Relaxed structures from a DFT study of the asymmetric 61.9° grain boundary (1 -5 5)/(-7 -1 1) (Σ17) in A15 Mo3Si

They can include metastable forms and reference structures, such as a clean host or a free molecule. Learned potentials proposed many of the starting structures, and made any amorphous part.

A form of the boundary (270 Mo and 90 Si atoms), relaxed in r2SCAN:
360
Lattice="6.9069 0 0.0027 3.4535 24.6626 0.0154 0.574 -4.6104 31.1794" pbc="T T T"
Si 3.453 0 0
Mo 9.502 19.709 0.05
Mo 5.184 13.553 0.115
Mo 2.587 7.355 0.33
Si 6.922 2.417 0.408
Mo 5.189 15.983 0.383
Mo 7.772 22.126 0.468
Mo 7.744 9.771 0.615
Mo 5.176 18.394 0.703
Si 3.466 4.827 0.824
Mo 2.589 12.213 0.849
Mo 6.053 -0.12 0.863
Mo 7.785 14.659 1.094
Mo 5.171 20.8 1.094
Si 6.894 7.239 1.208
Mo 4.324 2.296 1.262
Mo 2.596 17.074 1.399
Si 3.432 9.652 1.467
Mo 5.184 23.203 1.49
Mo 6.065 4.711 1.688
Si 6.902 12.105 1.686
Mo 7.762 19.475 1.743
Mo 1.744 0.952 1.882
Si 3.457 14.549 1.943
Mo 4.303 7.11 2.066
Si 6.905 16.961 2.239
Mo 9.522 21.877 2.151
Mo 1.754 3.376 2.303
Mo 6.003 9.534 2.33
Mo 4.302 11.999 2.54
Si 3.459 19.366 2.632
Mo 7.746 24.26 2.557
Mo 1.741 5.783 2.753
Mo 6.042 14.433 2.779
Mo 6.072 2.035 2.938
Si 6.89 21.755 3.025
Mo 1.686 8.204 3.071
Mo 4.351 16.845 3.111
Mo 1.675 10.628 3.255
Mo 4.361 4.48 3.411
Mo 5.972 19.248 3.439
Si 10.395 24.123 3.407
Mo 8.635 13.092 3.504
Si 3.526 1.883 3.802
Mo 6.057 6.882 3.833
Mo 8.646 15.516 3.79
Mo 4.377 21.635 3.946
Mo 4.208 9.322 4.025
Mo 8.639 17.915 4.094
Mo 6.059 11.77 4.201
Si 6.977 4.355 4.281
Mo 5.967 23.989 4.281
Mo 8.636 20.314 4.448
Mo 4.304 14.253 4.499
Mo 0.982 1.697 4.557
Si 3.46 6.775 4.753
Mo 6.164 16.596 4.842
Si 6.76 9.214 4.941
Mo 8.666 22.707 4.878
Si 3.303 11.714 5.033
Mo 2.604 4.102 5.082
Mo 5.288 0.435 5.24
Si 6.998 14.076 5.261
Mo 4.206 18.946 5.297
Mo 7.803 6.677 5.616
Si 3.388 16.558 5.575
Mo 5.277 2.895 5.703
Si 6.904 18.946 5.704
Mo 6.142 21.344 5.744
Mo 2.332 9.244 5.837
Mo 7.788 11.508 6.012
Mo 5.276 5.324 6.225
Si 3.315 21.259 6.324
Mo 2.791 1.379 6.355
Mo 4.797 10.247 6.504
Mo 2.72 14.167 6.523
Si 6.984 23.642 6.541
Mo 4.204 23.677 6.496
Mo 5.073 12.785 6.563
Si 7.07 1.436 6.827
Mo 7.947 16.162 6.84
Mo 0.859 3.843 6.868
Si 5.323 15.324 6.895
Mo 8.949 19.015 7.152
Mo 2.761 5.667 7.313
Mo 4.535 7.467 7.516
Mo 6.096 17.757 7.559
Mo 3.665 3.245 7.78
Mo 6.516 8.941 7.8
Mo 7.227 13.56 7.755
Si 1.965 8.012 7.938
Mo 4.537 19.711 7.907
Mo 3.587 16.822 8.11
Mo 8.448 22.354 8.08
Mo 5.221 0.689 8.177
Si 5.556 22.088 8.199
Mo 7.085 6.178 8.413
Mo 8.152 10.623 8.468
Si 5.577 11.488 8.624
Mo 2.91 12.297 8.653
Mo 2.931 -0.188 8.781
Mo 7.174 20.118 8.848
Mo 1.269 1.677 8.965
Mo 4.567 14.032 9.048
Mo 6.275 3.356 9.094
Mo 3.783 9.588 9.066
Si 8.94 14.924 9.133
Mo 0.248 -1.106 9.425
Si 1.908 4.271 9.405
Mo 6.303 15.725 9.401
Mo 4.622 5.101 9.502
Mo 8.037 17.418 9.649
Mo 2.902 6.765 9.977
Si 5.479 7.667 10.034
Si 5.431 18.249 9.966
Mo 9.764 19.083 10.025
Mo 7.225 12.968 10.088
Mo 3.744 2.29 10.162
Mo 8.086 8.461 10.362
Mo 4.604 20.774 10.382
Si 8.934 21.594 10.489
Mo 6.354 10.15 10.702
Mo 3.705 16.356 10.652
Mo 6.369 22.43 10.684
Mo 4.656 -0.522 10.908
Mo 7.166 5.711 10.875
Si 2.063 11.007 10.891
Mo 4.624 11.866 11.048
Si 1.998 0.328 11.144
Mo 6.327 1.195 11.18
Mo 7.199 19.698 11.32
Mo 2.874 13.547 11.386
Mo 1.133 2.905 11.581
Mo 3.764 9.084 11.577
Si 5.45 14.406 11.587
Si 5.468 3.749 11.693
Mo 8.06 15.236 11.745
Mo 0.295 -1.576 11.909
Mo 2.883 4.596 11.929
Mo 6.334 16.917 12.088
Si 8.915 17.776 12.227
Mo 4.616 6.292 12.283
Mo 7.206 12.459 12.436
Mo 4.603 18.62 12.442
Si 2.016 7.13 12.497
Mo 3.751 1.812 12.576
Mo 6.333 7.969 12.677
Mo 9.786 20.299 12.755
Si 5.466 21.15 12.899
Mo 8.059 9.674 13.049
Mo 8.071 21.992 13.047
Mo 3.731 15.857 13.083
Si 5.462 10.516 13.224
Mo 2.888 -0.979 13.336
Mo 7.192 5.189 13.296
Mo 2.887 11.366 13.416
Si 5.478 -0.126 13.463
Mo 1.149 0.728 13.644
Mo 4.606 13.07 13.776
Mo 7.202 19.223 13.767
Mo 6.326 2.412 13.964
Mo 3.748 8.584 14
Si 8.933 13.916 13.96
Si 2.023 3.255 14.143
Mo 6.337 14.761 14.132
Mo 4.605 4.102 14.31
Mo 0.29 -2.054 14.38
Mo 8.066 16.45 14.467
Si 5.476 17.291 14.646
Mo 2.884 5.793 14.668
Mo 7.196 11.972 14.796
Mo 9.789 18.137 14.814
Si 5.474 6.636 14.852
Mo 3.754 1.323 15.008
Mo 8.062 7.49 15.035
Mo 4.608 19.826 15.142
Si 8.927 20.677 15.303
Mo 6.335 9.186 15.402
Mo 6.335 21.518 15.44
Mo 3.75 15.372 15.494
Si 2.02 10.035 15.591
Mo 4.611 -1.448 15.742
Mo 7.196 4.698 15.687
Mo 4.611 10.884 15.779
Si 2.019 -0.607 15.878
Mo 6.338 0.244 16.04
Mo 2.884 12.58 16.147
Mo 7.192 18.747 16.174
Si 5.472 13.434 16.33
Mo 1.157 1.933 16.368
Mo 3.75 8.098 16.386
Si 5.471 2.779 16.536
Mo 8.063 14.277 16.513
Mo 2.88 3.62 16.715
Mo 10.656 22.124 16.802
Mo 6.341 15.968 16.872
Mo 4.609 5.309 17.049
Si 8.924 16.815 17.039
Si 2.013 6.154 17.222
Mo 7.198 11.486 17.182
Mo 4.621 17.658 17.218
Mo 3.744 0.847 17.414
Mo 6.34 7 17.406
Mo 9.797 19.342 17.537
Si 5.469 20.196 17.719
Mo 8.06 8.704 17.766
Mo 8.059 21.049 17.846
Mo 3.754 14.881 17.886
Si 5.485 9.554 17.958
Mo 2.876 -1.922 18.135
Mo 7.215 4.213 18.099
Mo 2.887 10.396 18.133
Si 5.481 -1.08 18.283
Mo 1.16 -0.229 18.427
Mo 4.614 12.101 18.505
Mo 7.196 18.258 18.605
Mo 6.343 1.45 18.74
Mo 3.74 7.611 18.746
Si 8.93 12.94 18.685
Mo 6.33 13.778 18.899
Si 2.032 2.294 18.954
Mo 4.612 3.153 19.094
Mo 8.063 15.474 19.253
Mo 10.652 21.646 19.273
Mo 2.886 4.834 19.437
Si 5.478 16.321 19.489
Si 5.496 5.664 19.595
Mo 7.183 10.986 19.605
Mo 9.814 17.165 19.601
Mo 8.072 6.523 19.796
Mo 3.748 0.372 19.862
Mo 4.619 18.875 20.002
Si 8.948 19.742 20.038
Mo 6.323 8.204 20.133
Si 8.883 9.063 20.291
Mo 3.78 14.359 20.307
Mo 6.29 20.592 20.274
Mo 4.577 -2.36 20.498
Mo 7.241 3.714 20.53
Mo 4.592 9.92 20.48
Si 2.013 -1.524 20.693
Mo 6.342 -0.704 20.8
Mo 2.86 11.609 20.82
Mo 7.203 17.78 21.02
Mo 3.721 7.102 21.094
Si 5.467 12.403 21.147
Mo 1.182 0.987 21.157
Si 5.516 1.821 21.216
Mo 8.044 13.305 21.205
Mo 2.91 2.652 21.533
Mo 6.325 14.969 21.679
Mo 4.643 4.345 21.78
Si 9.039 15.799 21.777
Mo 10.698 21.177 21.757
Si 2.007 5.146 22.049
Mo 6.379 6.038 22.134
Mo 7.164 10.482 22.115
Mo 4.672 16.714 22.087
Mo 9.677 18.393 22.216
Mo 3.773 -0.048 22.334
Mo 8.016 20.258 22.401
Mo 8.036 7.774 22.529
Si 5.369 8.582 22.557
Mo 2.794 9.447 22.714
Mo 3.862 13.892 22.769
Si 5.391 -2.018 22.983
Mo 5.726 19.381 23.005
Mo 2.499 -2.284 23.102
Mo 7.359 3.248 23.072
Si 8.981 12.058 23.244
Mo 6.409 0.359 23.275
Mo 3.72 6.51 23.427
Mo 4.43 11.129 23.382
Mo 7.281 16.825 23.402
Mo 4.85 2.313 23.623
Mo 6.412 12.603 23.666
Mo 8.186 14.403 23.869
Mo 1.997 1.055 24.03
Mo 2.999 3.908 24.342
Si 5.623 4.746 24.287
Mo 10.087 16.227 24.314
Si 3.876 18.634 24.355
Si 3.963 -3.572 24.64
Mo 5.874 7.285 24.619
Mo 6.743 -3.607 24.686
Mo 8.227 5.903 24.659
Mo 6.149 9.823 24.678
Mo 8.155 18.691 24.826
Si 7.632 -1.189 24.858
Mo 5.67 14.746 24.957
Mo 3.159 8.562 25.17
Mo 8.614 10.826 25.345
Mo 4.804 -1.274 25.437
Si 4.043 1.124 25.478
Mo 5.669 17.175 25.479
Si 7.558 3.512 25.606
Mo 3.144 13.393 25.566
Mo 6.741 1.124 25.885
Si 3.949 5.994 25.921
Mo 5.658 19.635 25.942
Si 7.644 8.356 26.148
Mo 8.342 15.968 26.1
Si 4.186 10.856 26.241
Mo 2.28 -2.637 26.304
Mo 4.783 3.474 26.34
Si 7.486 13.295 26.429
Mo 9.964 18.373 26.624
Mo 2.31 -0.244 26.734
Mo 6.643 5.817 26.683
Mo 4.979 -3.919 26.901
Si 3.97 15.715 26.901
Mo 4.888 8.3 26.981
Mo 2.308 2.155 27.088
Mo 6.569 -1.565 27.236
Mo 6.739 10.748 27.157
Mo 4.89 13.188 27.349
Mo 2.301 4.554 27.392
Si 7.42 18.187 27.38
Mo 4.975 0.822 27.743
Mo 2.312 6.978 27.678
Si 0.551 -4.053 27.775
Mo 6.585 15.59 27.771
Mo 9.271 9.442 27.927
Mo 6.595 3.225 28.071
Mo 9.26 11.866 28.111
Si 4.056 -1.685 28.157
Mo 4.874 18.035 28.244
Mo 4.904 5.637 28.402
Mo 9.205 14.287 28.429
Mo 3.2 -4.19 28.625
Si 7.487 0.704 28.55
Mo 6.644 8.071 28.642
Si 4.042 3.109 28.943
Mo 4.944 10.536 28.851
Mo 9.192 16.694 28.879
Mo 1.424 -1.807 29.031
Mo 6.643 12.96 29.116
Si 7.49 5.521 29.239
Mo 9.202 19.118 29.299
Mo 3.184 0.595 29.439
Si 4.044 7.965 29.495
Mo 4.882 15.359 29.494
Mo 5.762 -3.133 29.691
Si 7.514 10.418 29.715
Mo 8.35 2.996 29.783
Mo 6.622 17.774 29.92
Si 4.052 12.831 29.973
Mo 5.776 -0.73 30.088
Mo 3.161 5.411 30.088
Mo 1.44 -4.472 30.303
Mo 8.357 7.857 30.333
Si 7.481 15.243 30.358
Mo 5.77 1.676 30.479
Mo 3.202 10.299 30.567
Mo 3.174 -2.056 30.714
Mo 5.757 4.087 30.799
Si 4.025 17.653 30.774
Mo 8.359 12.715 30.852
Mo 1.445 0.361 31.132
Mo 5.763 6.517 31.066

A form of the boundary (270 Mo and 90 Si atoms), relaxed in r2SCAN:
360
Lattice="6.9069 0 0.0012 3.4535 24.6626 0.0136 0.6406 -4.5986 31.1799" pbc="T T T"
Si 3.453 0 0
Mo 5.187 13.552 0.119
Mo 9.503 19.713 0.06
Mo 2.577 7.351 0.313
Si 6.92 2.414 0.404
Mo 5.197 15.982 0.397
Mo 7.774 22.128 0.47
Mo 7.733 9.767 0.612
Mo 5.181 18.397 0.716
Si 3.462 4.823 0.814
Mo 2.59 12.213 0.849
Mo 6.053 -0.12 0.864
Mo 7.791 14.659 1.098
Mo 5.175 20.802 1.103
Si 6.884 7.236 1.187
Mo 4.327 2.29 1.258
Mo 2.606 17.076 1.414
Si 3.429 9.652 1.459
Mo 5.187 23.205 1.495
Mo 6.06 4.705 1.673
Si 6.901 12.102 1.689
Mo 7.767 19.479 1.755
Mo 1.744 0.953 1.884
Mo 4.307 7.107 2.041
Si 3.462 14.548 1.951
Si 6.913 16.963 2.248
Mo 9.525 21.883 2.154
Mo 1.759 3.375 2.305
Mo 5.991 9.527 2.336
Mo 4.308 11.996 2.541
Si 3.464 19.371 2.642
Mo 7.75 24.265 2.56
Mo 1.719 5.781 2.73
Mo 6.048 14.433 2.787
Mo 6.079 2.035 2.939
Si 6.895 21.762 3.03
Mo 1.664 8.206 3.05
Mo 4.362 16.849 3.123
Mo 1.674 10.629 3.247
Mo 4.359 4.461 3.397
Si 10.4 24.132 3.412
Mo 8.634 13.089 3.508
Mo 5.981 19.254 3.452
Si 3.529 1.88 3.804
Mo 6.041 6.887 3.826
Mo 8.653 15.517 3.795
Mo 4.376 21.644 3.946
Mo 4.185 9.291 4.036
Mo 8.643 17.916 4.107
Mo 6.06 11.762 4.215
Si 6.977 4.358 4.275
Mo 5.973 24.006 4.288
Mo 4.31 14.26 4.505
Mo 8.641 20.321 4.455
Mo 0.993 1.72 4.57
Si 3.385 6.728 4.615
Mo 6.178 16.61 4.853
Mo 8.67 22.707 4.884
Si 6.742 9.212 4.963
Si 3.308 11.706 5.008
Mo 2.619 4.118 5.089
Mo 5.302 0.44 5.246
Si 7.007 14.081 5.268
Mo 4.217 18.959 5.299
Mo 7.795 6.696 5.646
Si 3.398 16.571 5.585
Mo 5.286 2.867 5.703
Si 6.915 18.979 5.731
Mo 6.136 21.369 5.734
Mo 2.294 9.192 5.813
Mo 7.793 11.496 6.014
Mo 5.285 5.284 6.199
Si 3.323 21.264 6.332
Mo 2.804 1.396 6.373
Mo 4.914 7.709 6.431
Mo 2.745 14.191 6.543
Mo 4.204 23.696 6.514
Si 6.993 23.656 6.545
Mo 4.742 10.315 6.557
Mo 5.079 12.804 6.575
Si 7.087 1.466 6.844
Mo 7.968 16.166 6.85
Mo 0.92 3.887 6.872
Si 5.348 15.329 6.902
Mo 8.99 18.965 7.151
Mo 2.892 5.879 7.299
Mo 6.121 17.757 7.569
Mo 3.673 3.302 7.77
Mo 7.259 13.558 7.759
Mo 6.507 8.932 7.915
Mo 4.572 19.719 7.903
Si 2.022 8.08 7.987
Mo 3.619 16.823 8.125
Mo 8.464 22.366 8.078
Mo 5.232 0.705 8.183
Si 5.576 22.096 8.197
Mo 7.115 6.237 8.405
Mo 8.214 10.614 8.442
Si 5.644 11.504 8.637
Mo 2.952 12.295 8.664
Mo 2.943 -0.182 8.782
Mo 7.202 20.127 8.846
Mo 1.301 1.703 8.971
Mo 6.292 3.385 9.033
Mo 3.883 9.564 9.042
Mo 4.603 14.041 9.059
Si 8.971 14.928 9.143
Mo 0.273 -1.094 9.422
Si 1.932 4.32 9.365
Mo 6.335 15.73 9.409
Mo 4.63 5.114 9.526
Mo 8.068 17.424 9.656
Mo 2.919 6.768 9.986
Si 5.494 7.651 10.025
Si 5.461 18.256 9.97
Mo 9.795 19.088 10.026
Mo 3.763 2.315 10.139
Mo 7.261 12.974 10.095
Mo 8.115 8.469 10.39
Mo 4.633 20.781 10.381
Si 8.962 21.6 10.484
Mo 6.394 10.159 10.717
Mo 3.735 16.361 10.661
Mo 6.397 22.438 10.683
Mo 4.683 -0.513 10.903
Mo 7.197 5.716 10.868
Si 2.096 11.007 10.884
Mo 4.656 11.864 11.047
Si 2.026 0.339 11.145
Mo 6.355 1.209 11.165
Mo 7.229 19.705 11.32
Mo 2.909 13.549 11.392
Mo 1.161 2.921 11.564
Mo 3.796 9.085 11.574
Si 5.486 14.41 11.591
Si 5.499 3.753 11.68
Mo 8.095 15.243 11.751
Mo 0.321 -1.567 11.907
Mo 2.907 4.598 11.937
Mo 6.365 16.923 12.092
Si 8.945 17.784 12.233
Mo 4.644 6.286 12.291
Mo 7.239 12.462 12.439
Mo 4.633 18.626 12.444
Si 2.052 7.132 12.506
Mo 3.78 1.823 12.565
Mo 6.361 7.976 12.662
Mo 9.816 20.307 12.755
Si 5.496 21.157 12.898
Mo 8.1 21.999 13.046
Mo 8.093 9.679 13.058
Mo 3.765 15.864 13.089
Si 5.491 10.519 13.229
Mo 2.917 -0.972 13.332
Mo 7.222 5.196 13.29
Mo 2.916 11.371 13.418
Si 5.506 -0.118 13.457
Mo 1.176 0.736 13.638
Mo 4.638 13.076 13.773
Mo 7.233 19.231 13.771
Mo 6.353 2.419 13.959
Mo 3.779 8.588 13.998
Si 8.967 13.922 13.962
Si 2.05 3.257 14.14
Mo 6.368 14.766 14.135
Mo 4.633 4.107 14.307
Mo 0.319 -2.048 14.38
Mo 8.098 16.456 14.47
Mo 2.914 5.796 14.673
Si 5.508 17.299 14.651
Si 5.507 6.645 14.85
Mo 7.227 11.978 14.798
Mo 9.82 18.144 14.818
Mo 3.782 1.328 15
Mo 8.092 7.496 15.036
Mo 4.64 19.832 15.145
Si 8.957 20.682 15.307
Mo 6.369 9.193 15.406
Mo 6.365 21.524 15.441
Mo 3.783 15.377 15.499
Si 2.05 10.04 15.591
Mo 4.642 -1.443 15.741
Mo 7.223 4.703 15.683
Mo 4.638 10.887 15.776
Si 2.05 -0.601 15.875
Mo 6.366 0.248 16.037
Mo 2.915 12.585 16.146
Mo 7.224 18.752 16.182
Si 5.5 13.436 16.332
Mo 1.186 1.936 16.365
Mo 3.78 8.102 16.384
Si 5.498 2.782 16.531
Mo 8.093 14.285 16.509
Mo 2.909 3.624 16.712
Mo 10.687 22.129 16.803
Mo 6.373 15.974 16.875
Mo 4.639 5.314 17.047
Si 8.957 16.823 17.042
Si 2.039 6.159 17.22
Mo 7.227 11.493 17.184
Mo 4.653 17.661 17.223
Mo 3.773 0.85 17.411
Mo 6.369 7.005 17.409
Mo 9.831 19.344 17.544
Si 5.501 20.198 17.725
Mo 8.09 8.709 17.764
Mo 8.089 21.053 17.85
Mo 3.784 14.885 17.893
Si 5.515 9.562 17.953
Mo 2.906 -1.918 18.136
Mo 7.241 4.216 18.093
Mo 2.913 10.401 18.125
Si 5.511 -1.076 18.284
Mo 1.19 -0.226 18.428
Mo 4.646 12.104 18.52
Mo 7.226 18.258 18.617
Mo 6.373 1.455 18.738
Mo 3.767 7.619 18.743
Si 8.954 12.949 18.676
Si 2.061 2.296 18.949
Mo 6.362 13.794 18.891
Mo 4.641 3.157 19.09
Mo 8.1 15.483 19.245
Mo 10.685 21.647 19.275
Mo 2.912 4.837 19.431
Si 5.507 16.327 19.503
Si 5.521 5.671 19.591
Mo 7.21 10.996 19.608
Mo 9.846 17.16 19.618
Mo 8.098 6.531 19.79
Mo 3.777 0.376 19.862
Mo 4.651 18.872 20.017
Si 8.98 19.741 20.038
Mo 6.35 8.216 20.135
Si 8.911 9.074 20.298
Mo 3.809 14.364 20.314
Mo 6.324 20.594 20.279
Mo 4.609 -2.357 20.5
Mo 7.272 3.719 20.521
Mo 4.612 9.921 20.465
Si 2.044 -1.52 20.698
Mo 6.373 -0.701 20.801
Mo 2.891 11.612 20.792
Mo 7.243 17.765 21.043
Mo 3.745 7.106 21.087
Mo 1.211 0.992 21.156
Si 5.545 1.824 21.212
Si 5.512 12.43 21.158
Mo 8.087 13.312 21.196
Mo 2.939 2.656 21.526
Mo 6.376 14.967 21.656
Mo 4.671 4.35 21.773
Si 9.074 15.761 21.818
Mo 10.734 21.175 21.76
Si 2.036 5.152 22.04
Mo 6.404 6.039 22.123
Mo 7.123 10.517 22.14
Mo 4.714 16.695 22.149
Mo 9.705 18.377 22.211
Mo 3.804 -0.046 22.336
Mo 8.064 20.263 22.4
Mo 8.055 7.786 22.519
Si 5.363 8.576 22.545
Mo 2.792 9.466 22.74
Mo 3.892 13.843 22.777
Si 5.43 -2.015 22.986
Mo 5.774 19.375 22.999
Mo 2.543 -2.286 23.104
Mo 7.387 3.257 23.058
Si 8.984 12.001 23.195
Mo 6.434 0.361 23.28
Mo 4.499 11.149 23.267
Mo 3.747 6.522 23.423
Mo 7.334 16.779 23.412
Mo 4.886 2.323 23.614
Mo 8.114 14.202 23.883
Mo 2.017 1.116 24.031
Mo 3.038 3.914 24.333
Si 5.659 4.751 24.281
Mo 10.086 16.194 24.31
Si 3.919 18.614 24.338
Si 4.013 -3.575 24.637
Mo 8.261 5.89 24.639
Mo 5.927 7.276 24.608
Mo 6.265 9.765 24.625
Mo 6.802 -3.616 24.668
Mo 6.093 12.371 24.751
Mo 8.203 18.685 24.81
Si 7.683 -1.184 24.85
Mo 5.722 14.796 24.983
Mo 3.213 8.585 25.168
Mo 4.87 -1.288 25.448
Mo 8.713 10.889 25.369
Si 4.092 1.101 25.451
Mo 3.212 13.385 25.537
Mo 5.72 17.213 25.479
Si 7.608 3.51 25.598
Mo 6.79 1.122 25.883
Si 4 6 25.914
Mo 5.704 19.641 25.936
Mo 8.388 15.962 26.093
Si 7.698 8.374 26.174
Si 4.264 10.868 26.219
Mo 2.336 -2.626 26.298
Mo 4.829 3.47 26.329
Si 7.621 13.353 26.567
Mo 10.014 18.36 26.612
Mo 2.365 -0.241 26.727
Mo 6.697 5.82 26.677
Mo 5.033 -3.926 26.894
Si 4.03 15.722 26.907
Mo 4.946 8.318 26.967
Mo 2.364 2.164 27.076
Mo 6.821 10.79 27.146
Mo 6.63 -1.564 27.237
Mo 2.353 4.563 27.387
Mo 4.965 13.193 27.356
Si 7.477 18.2 27.378
Mo 5.025 0.827 27.73
Mo 2.372 6.991 27.674
Si 0.607 -4.052 27.77
Mo 6.647 15.619 27.785
Mo 9.332 9.451 27.935
Mo 6.645 3.231 28.059
Mo 9.342 11.875 28.132
Si 4.112 -1.682 28.152
Mo 4.928 18.045 28.243
Mo 4.959 5.647 28.396
Si 7.543 0.71 28.54
Mo 9.287 14.299 28.453
Mo 3.257 -4.184 28.622
Mo 6.698 8.084 28.641
Mo 5.015 10.554 28.846
Si 4.093 3.118 28.934
Mo 9.247 16.706 28.877
Mo 1.481 -1.803 29.028
Mo 6.7 12.973 29.141
Si 7.544 5.533 29.231
Mo 9.263 19.127 29.299
Mo 3.239 0.601 29.427
Si 4.105 7.978 29.493
Mo 4.946 15.375 29.509
Mo 5.82 -3.125 29.687
Si 7.577 10.429 29.723
Mo 8.4 3.004 29.768
Mo 6.68 17.79 29.924
Si 4.122 12.845 29.995
Mo 5.831 -0.722 30.079
Mo 3.216 5.421 30.084
Mo 1.5 -4.462 30.304
Mo 8.417 7.867 30.333
Si 7.545 15.257 30.369
Mo 5.825 1.684 30.466
Mo 3.273 10.313 30.571
Mo 3.232 -2.048 30.712
Mo 5.81 4.098 30.785
Si 4.086 17.667 30.778
Mo 8.429 12.73 30.869
Mo 1.504 0.368 31.122
Mo 5.819 6.528 31.063
